First-principles data

With r²SCAN, we obtain for Zr on Hf's site next to interstitial F in monoclinic HfO2 [P21/c] (charge -1, atom: F with 2 Hf at 2.15 to 2.29 Å, 6 O at 2.26 to 2.58 Å and 1 Zr at 2.43 Å, part of the defect) a net Bader charge on F in the ground state of -0.80 e.